Simulation summary

r²SCAN+rVV10 predicts that GaSbO4 [P-421m] has a ρ_calc of 6.62 g/cm3, an energy above the convex hull of competing phases of -106 meV/atom and a cohesive energy (E_coh) of 4.74 eV atom⁻¹. Measurements on GaSbO4 (tetragonal, P42/mnm) find a density of 6.54 g/cm³ (powder, experimental density).
rev-vdW-DF2 predicts that AgCl [P63/mmc] has a ρ_calc of 4.72 g/cm3 and an energy above the convex hull of competing phases of 45 meV/atom. Measurements on AgCl (chlorargyrite, Fm-3m) find a density of 5.55 g/cm³.
r²SCAN+rVV10 gives CsTaO3 (cesium tantalum oxide) [P21/c] a ρ_calc of 6.47 g/cm3, an energy above the convex hull of competing phases of 6 meV/atom and a cohesive energy (E_coh) of 6.42 eV atom⁻¹.
r²SCAN+D4 predicts that Li2UN2 (lithium uranium nitride) [P-3m1] has a ρ_calc of 8.08 g/cm3 and an energy above the convex hull of competing phases of 39 meV/atom.